Simulation summary

r2SCAN gives C11b MoSi2 with Cu substituted on Mo sites at the (103)[010] symmetric tilt grain boundary (replacing Mo at the most open boundary site, coverage of one solute atom per 0.99 nm²) (remark: not checked against measurements) a segregation energy from a substitutional site in bulk MoSi2 (negative if bound) of -0.67 eV.